DFT results

| crystal | system | method | remark | nearest-neighbour distance of F [Å] | number of nearest neighbors of F |
|---|---|---|---|---|---|
| excess fluorine atom in a-W36Si14N50 | model-averaged, top saddle of the lowest-energy percolating diffusion path | r²SCAN | a learned potential made the glass | 1.93 | 3.7 |